{"formula": "tungsten (W)", "sg": "Im-3m, #229", "case": "ordered alloy with gallium at a site fraction x = 1/16 on the tungsten sublattice, charge-neutral W15Ga cell with Pm-3m symmetry, uniaxial tensile loading along [100], all other stress components relaxed to zero", "xc": "DFT (r2SCAN)", "volume change at 1% tensile strain [%]": 0.4, "volume change at 2.5% tensile strain [%]": 1.0, "volume change at 5% tensile strain [%]": 2.1, "volume change at 7.5% tensile strain [%]": 2.9, "volume change at 10% tensile strain [%]": 3.5, "volume change at 12.5% tensile strain [%]": 4.0}